DFT results

Q: What does r2SCAN+rVV10 give for a free-standing (111) film of 5 cation layers cut from monoclinic (P21/c) Hf0.5Zr0.5O2 (Hf and Zr in alternate planes, with 4 H2O taken up on each face per 49 Å² cell) (remark: not checked against measurements)?
A: The σ_surf along the 7.29 Å cell vector (tension-positive convention) is 1.23 N/m, the surface stress in the in-plane direction orthogonal to the 7.29 Å edge of the surface cell (positive values tensile) is -0.61 N/m and the absolute off-diagonal component of the surface stress tensor, with one axis along the 7.29 Å cell edge is 0.34 N/m.